Computed values

* NbGaAl2 (space group I4/mmm, no. 139): the RPA on formation and cohesion (on PBEsol's orbitals) formation energy in the random phase approximation -0.45 eV atom⁻¹